Calculated properties

According to ωB97M-V/SMD//B3LYP-D4, Si-H cleavage by HF₂⁻(aq) in Si(SiH₃)F₂-H (cluster model for Si) (3 further explicit waters, etchant at 1 mol/L, associative path) (remark: this method missed its lab check) has an electronic energy of the pre-reaction complex with respect to the separated reactants of -36.3 kJ/mol, an electronic energy of the first transition state (Si-F bond formation) relative to the separated reactants of -38.6 kJ/mol, a first-intermediate (adduct) electronic energy relative to the free reactants of -71.4 kJ/mol, an electronic energy of the second transition state relative to the separated reactants (Si-F forms and H transfer) of -38.9 kJ/mol, an electronic energy of the adduct intermediate IM2 with respect to the separated reactants of -50.7 kJ/mol and an electronic energy of the third transition state relative to the separated reactants (Si-H breaks and H transfer) of -31.1 kJ/mol.